{"compound": "Mg2Y2Cu", "space_group": "Ibam", "method": "HSE", "electronic DOS in a window of about ±0.2 eV centered on the Fermi energy [states/eV per atom]": 0.577}
{"compound": "Ta3Nb4Rh (110)", "space_group": "P4/mmm", "system": "11.5-Å-thick slab", "method": "GGA-PBEsol", "electronic DOS in a window of about ±0.2 eV centered on the Fermi energy [states/eV per atom]": 1.148}
{"compound": "Sc3Rh2 (0001)", "space_group": "P-3m1", "system": "16.6-Å-thick slab", "method": "r²SCAN", "electronic DOS in a window of about ±0.2 eV centered on the Fermi energy [states/eV per atom]": 0.738}
{"compound": "Ta3Ni4 (100)", "space_group": "I4/mmm", "system": "6.3-Å-thick slab", "method": "GGA-PBEsol", "electronic DOS in a window of about ±0.2 eV centered on the Fermi energy [states/eV per atom]": 1.030}
{"compound": "CaCu4Zn4 (100)", "space_group": "I4/m", "system": "8.2-Å-thick slab", "method": "rMS-RPBEl", "electronic DOS in a window of about ±0.2 eV centered on the Fermi energy [states/eV per atom]": 0.324}
{"compound": "Ca2Pd2Au3", "space_group": "C2/m", "system": "(100) surface, 13.4 Å film", "method": "vdW-DF3-opt1", "electronic DOS in a window of about ±0.2 eV centered on the Fermi energy [states/eV per atom]": 0.372}
{"compound": "Ti4CuBi2 (100)", "space_group": "I4/mcm", "system": "10.5-Å-thick slab", "method": "HISS", "electronic DOS in a window of about ±0.2 eV centered on the Fermi energy [states/eV per atom]": 0.649}
{"compound": "ordered InP0.2As0.8 (100)", "space_group": "I4/mmm", "system": "4.0-Å-thick slab", "method": "HSE", "electronic DOS in a window of about ±0.2 eV centered on the Fermi energy [states/eV per atom]": 0.199}